Calculated properties

HSE06 ΔSCF on r2SCAN+rVV10 geometries run on amorphous SiO2 with a surface OH density of 4.1 nm⁻², C atom (in a molecule with no bond to the surface; bonded to 3 H and Si; one of 3 alike) of intact adsorbed SiMe3(NEt2), at a coverage of 0.69/nm² (remark: not checked against measurements; one small patch, and a learned potential made the glass; the surface is metastable, as it has a lower form; at best metastable, as a reacted form is lower) finished: core-level C 1s binding-energy shift (relative to C bonded to 3 H and Si in gaseous SiMe3(NEt2)) = -0.08 eV